Simulation summary

Task: estimate the PBEsol result for substitutional Zn on the B site (next to 3 N) in B5N4As (Imm2) (dopant: Zn, 10%).
Answer: electronic DOS in a window of about ±0.4 eV centered on the Fermi energy 0.023 states/eV per atom

Q: What does HSE06 give for YGe3(110) (Cmcm) (3.9 Å thick film) (remark: doubtful: it includes the strain energy of another functional's geometry)?
A: The E_surf is 0.98 J m⁻².

Task: estimate the rev-vdW-DF2 result for YScN2(001) (I4_1/amd) (11.6 Å thick film) (remark: doubtful: the gap is so narrow that the bands may be crossed or inverted).
Answer: calculated smallest valence-to-conduction band gap at the same k-point 0.115 eV

Q: What does rSCAN give for Mg2Pb3S3Se2(11-20) (R-3m) (6.0 Å thick film)?
A: The ionization potential (IP) is 4.77 eV.